crystal; space group; system; functional; mean atomic volume [Å³/atom]
AlAg3; Pm-3m; -; optB88-vdW; 17.2
bromosilane; Cmc21; -; rVV10; 16.8
Cd2BeTe3; P3m1; +2.4% (0001) biaxial strain; DFT-PBEsol; 30.9
TlCs2Cl3; Immm; -; DFT-r2SCAN; 39.5